Calculated properties

amorphous In-Ga-Zn oxide (In:Ga:Zn = 1:4:1), O atom (bonded to 3 Ga; 2.72 Å from the defect) at interstitial H (charge -1; as H on metal; nearest metals Zn at 1.6 Å, Ga at 1.8 Å, Ga at 2.4 Å, Ga at 2.8 Å and Ga at 2.9 Å); LAK on r2SCAN geometries (remark: such values missed their lab check; a learned potential made the glass; usually not the lowest form at this charge; includes a lasting rearrangement of the glass); NQCC C_Q for ¹⁷O: 4.68 MHz
non-crystalline In-Zn oxide of metal composition In:Zn = 5:1, O atom (bonded to 3 In and 1 Zn; 2.83 Å from the defect) at interstitial H (charge -1; as H on metal; nearest metals Zn at 1.7 Å, In at 1.9 Å, In at 2.3 Å, In at 3.1 Å and In at 3.4 Å); LAK on r2SCAN geometries (remark: such values missed their lab check; a learned potential made the glass; usually not the lowest form at this charge); NQCC C_Q for ¹⁷O: -1.68 MHz
a-Ga2O3, O atom (bonded to 2 Ga; to 3 Ga without the defect; 2.49 Å from the defect) at an O vacancy (charge +2; the missing O was bonded to 2 Ga; nearest metals Ga at 2.5 Å, Ga at 2.9 Å, Ga at 3.2 Å, Ga at 3.4 Å and Ga at 3.6 Å); r2SCAN (remark: such values missed their lab check; a learned potential made the glass; includes a lasting rearrangement of the glass); NQCC C_Q for ¹⁷O: 5.52 MHz; η (EFG): 0.48
amorphous indium gallium zinc oxide with an atomic ratio of In:Ga:Zn = 3:2:1, O atom (bonded to 3 In at 2.06 to 2.13 Å), pristine structure from quench run 6; LAK on r2SCAN geometries (remark: such values missed their lab check; a learned potential made the glass); NQCC C_Q for ¹⁷O: 5.13 MHz
non-crystalline Ga-Zn oxide of metal composition Ga:Zn = 5:1, O atom (bonded to 2 Ga and 1 Zn; 3.25 Å from the defect) at interstitial H (charge -1; as a hydroxyl; nearest metals Ga at 2.3 Å, Ga at 2.3 Å, Zn at 3.0 Å, Ga at 3.0 Å and Ga at 3.1 Å); LAK on r2SCAN geometries (remark: such values missed their lab check; a learned potential made the glass; the structure isn't a minimum in HSE06; metals trap two of the electrons); NQCC C_Q for ¹⁷O: 5.23 MHz
amorphous indium gallium zinc oxide with an atomic ratio of In:Ga:Zn = 2:3:1, O atom (bonded to 1 In and 2 Ga at 1.85 to 2.08 Å), pristine structure from quench run 3; LAK on r2SCAN geometries (remark: such values missed their lab check; a learned potential made the glass); NQCC C_Q for ¹⁷O: 4.35 MHz
non-crystalline Ga-Zn oxide of metal composition Ga:Zn = 1:5, O atom (bonded to 4 Zn; 3.33 Å from the defect) at an O vacancy (charge 0; the missing O was bonded to 4 Zn; nearest metals Zn at 1.3 Å, Zn at 1.7 Å, Zn at 1.8 Å, Zn at 2.9 Å and Zn at 3.5 Å); LAK on r2SCAN geometries (remark: such values missed their lab check; a learned potential made the glass); NQCC C_Q for ¹⁷O: -1.81 MHz
non-crystalline In-Zn oxide of metal composition In:Zn = 1:1, O atom (bonded to 2 In and 2 Zn; 3.02 Å from the defect) at an O vacancy with one H 4.2 Å away (charge +1; as H on metal; the missing O was bonded to 3 In and 1 Zn; the metals nearest to the vacant site are In at 2.0 Å, In at 2.3 Å, In at 2.5 Å, Zn at 2.6 Å and Zn at 2.6 Å); LAK on r2SCAN geometries (remark: such values missed their lab check; a learned potential made the glass); NQCC C_Q for ¹⁷O: -2.04 MHz
non-crystalline In-Zn oxide of metal composition In:Zn = 1:2, O atom (bonded to 2 In and 2 Zn; 2.87 Å from the defect) at an O vacancy holding two H (charge +2; as one H on metal and a hydroxyl; the missing O was bonded to 2 In and 2 Zn; nearest metals In at 2.1 Å, Zn at 2.1 Å, Zn at 2.4 Å, In at 2.8 Å and Zn at 3.0 Å); LAK on r2SCAN geometries (remark: such values missed their lab check; a learned potential made the glass); NQCC C_Q for ¹⁷O: 1.76 MHz
amorphous In-Ga-Zn oxide (In:Ga:Zn = 5:1:6), O atom (bonded to 3 In and 1 Zn; 3.84 Å from the defect) at interstitial H (charge +1; as a hydroxyl; nearest metals Ga at 2.4 Å, In at 2.6 Å, Zn at 2.9 Å, In at 3.1 Å and In at 3.2 Å); r2SCAN (remark: such values missed their lab check; a learned potential made the glass); NQCC C_Q for ¹⁷O: -3.22 MHz; η (EFG): 0.86
amorphous indium gallium zinc oxide with an atomic ratio of In:Ga:Zn = 1:1:4, O atom (bonded to 2 Ga and 2 Zn; to 2 Ga and 1 Zn without the defect; 3.47 Å from the defect) at an O vacancy (charge +2; the missing O was bonded to 4 Zn; nearest metals Zn at 1.9 Å, Zn at 2.0 Å, Zn at 2.2 Å, Zn at 2.5 Å and Zn at 3.4 Å); r2SCAN (remark: such values missed their lab check; a learned potential made the glass; includes a lasting rearrangement of the glass); NQCC C_Q for ¹⁷O: -3.57 MHz; η (EFG): 0.56
non-crystalline In-Ga oxide of metal composition In:Ga = 1:2, O atom (bonded to 3 Ga; 3.77 Å from the defect) at an O vacancy holding one H (charge -1; as H on metal; the missing O was bonded to 2 In and 1 Ga; nearest metals In at 1.9 Å, In at 1.9 Å, Ga at 1.9 Å, In at 3.3 Å and Ga at 3.5 Å); r2SCAN (remark: such values missed their lab check; a learned potential made the glass; metals trap two of the electrons, and in HSE06 such forms are almost never as stable as charge +1); NQCC C_Q for ¹⁷O: 5.73 MHz; η (EFG): 0.59